| Formula | Case | Method | Remark | N 1s BE shift, ref. N bonded to 2 C and Ta in gaseous Ta(NMe2)5, averaged over 5 such atoms [eV] | Initial-state N 1s chemical shift relative to N bonded to 2 C and Ta in gaseous PDMAT, averaged over 5 such sites [eV] | Final-state contribution to the N 1s core-level shift vs. N bonded to 2 C and Ta in gas-phase Ta(NMe2)5, averaged over 5 such atoms [eV] |
|---|---|---|---|---|---|---|
| low-cristobalite SiO₂ (101) facet terminated by single silanols at 4.9/nm² | N atom (in C6H20N4Ta; bonded to 2 C and Ta; one of 2 alike) of the adsorbed product of the step O-Ta(NMe2)4* + NH3 → O-Ta(NH2)(NMe2)3* + HNMe2 (earlier: Ta(NMe2)5 binds at O-H and loses NMe2 as HNMe2), adsorbed at an areal density of 0.61/nm² | r²SCAN ΔSCF on r²SCAN+rVV10 geometries | not checked against measurements; the product may have lower forms | 0.79 | 1.27 | -0.48 |